First-principles data

Task: estimate the LDA+U result for Cs3VO4 [Imm2].
Answer: electron effective mass 0.59 m0

Task: estimate the HSE result for Sc5CuSe6S2 [R3m] (+0.5% biaxial strain in the (0001) plane).
Answer: unit cell dimension a 7.786 Å, unit cell dimension c 18.97 Å, mass density 4.133 g cm⁻³, avg. NN distance rNN 2.513 Å, min. Sc–1NN distance 2.456 Å and longest Sc bond length in the first coordination shell 2.754 Å

Task: estimate the GGA-PBEsol result for FePt3Ni2 [P1] (P1 order).
Answer: E_f -0.1 eV/atom

Q: What does SevenNet-l3i5 (machine-learned potential) give for Mn3Fe3Co2Ni2 [P4mm] (biaxially strained by -1.5% in the (001) plane)?
A: The energy relative to the unstrained structure is 3.019 meV per atom and the mean in-plane normal stress in the tension-positive convention is -3.687 GPa.